| Formula | Case | Method | Remark | IR band intensity per simulation cell (electric field along the surface normal) [km/mol] |
|---|---|---|---|---|
| Si(100)-(2×1) with 0.5 ML NH2 and 0.5 ML H (one of each on every dimer, NH2 all on one side of the row) | band of the symmetric N-H stretch of weakly hydrogen-bonded NH2 bonded to Si (one mode per cell) at the reacting site after the step N-H* + SiMe3(NMe2) → N-SiMe3* + HNMe2, in-plane cell area of 1.2 nm² | r2SCAN+rVV10 | not checked against measurements; this method's intensities are noisy on Si and Ge, and weak ones by twofold or more; the product may have lower forms | 3.0 |